Calculated properties

Q: What does N12-SX give for the Ba₄PbAt₄ (1 1 0) surface (space group C2/m) (9.6-Å-thick slab)?
A: The theoretical Eg (direct) is 0.992 eV.

Task: estimate the BEEF-vdW result for the (1 0 0) facet of magnesium zinc nitride (Mg₂ZnN₂) (space group C2/m) (9.3-Å-thick slab).
Answer: theoretical Eg (direct) 1.114 eV

Q: What does LDA (VWN) give for SnGe₂Te₃ (space group P3m1)?
A: The theoretical Eg (direct) is 0.600 eV.

Q: What does LDA give for rubidium zirconium bromide (Rb₂ZrBr₆) (space group Fm-3m)?
A: The theoretical Eg (direct) is 2.660 eV.

Q: What does r²SCAN give for the (010) surface of Cs2Li3Br5 (space group C2/m) (6.5 Å film)?
A: The theoretical Eg (direct) is 4.674 eV.

Task: estimate the HSE06+D3(BJ) result for a two-dimensional (2D) nanosheet of Hf₅Se₆Te₄ (space group Cm) (2-layer-thick film).
Answer: theoretical Eg (direct) 0.406 eV

Q: What does HSE06@PBE give for AgF₂H (space group R-3m)?
A: The theoretical Eg (direct) is 3.576 eV.

Task: estimate the GGA-PBEsol result for YSiO (space group R-3m).
Answer: theoretical Eg (direct) 0.984 eV

Q: What does HSE03 give for the (010) surface of Ga2Al3As5 (space group Cm) (6.0 Å film)?
A: The theoretical Eg (direct) is 1.148 eV.

Task: estimate the GGA-PBEsol result for the Pb₃Sn₂SeTe₄ (0 1 0) surface (space group Imm2) (12.6-Å-thick slab).
Answer: theoretical Eg (direct) 0.628 eV

Task: estimate the HSE result for CuGa₂AsTe₂ (space group I-4m2).
Answer: theoretical Eg (direct) 0.926 eV

Task: estimate the HSEsol result for a sheet of AgCrO3F (space group C2/m) (2 layers).
Answer: theoretical Eg (direct) 3.296 eV

Task: estimate the HISS result for IrAlF6 (space group R-3).
Answer: theoretical Eg (direct) 5.775 eV

Q: What does HISS+SOC give for calcium bismuth oxide (CaBi₂O₄) (space group Fdd2)?
A: The theoretical Eg (direct) is 2.004 eV.

Task: estimate the HSE result for the (001) surface of CaZnP (space group C2/m) (18.8 Å film).
Answer: theoretical Eg (direct) 1.475 eV

Q: What does MS-B86bl give for Sc3AuO6 (space group P-1)?
A: The theoretical Eg (direct) is 2.432 eV.